| Formula | Space group | Case | Functional | Remark | Substitutional energy [eV] |
|---|---|---|---|---|---|
| Y2Pt9Sb | P4/mmm | As substituting for Sb, 1 in 4 | GGA-PBEsol | - | 0.94 |
| Ca2CuO3 | Immm | Li substituting for Cu, 1 in 5 | r²SCAN | - | -1.65 |
| MgPb2SnS4 | P-1 | zinc atom occupying a magnesium lattice site (Zn_Mg), substituted fraction x = 1/4 | HSE | doubtful: the cells may differ in a second way, such as a distortion that only some of them made, so their differences needn't come from the stated change | 1.45 |
| Li2CaMgCl6 | R3 | Zn substituting for Ca, 1 in 4 | LDA | doubtful: it includes the strain energy of another functional's geometry | 4.28 |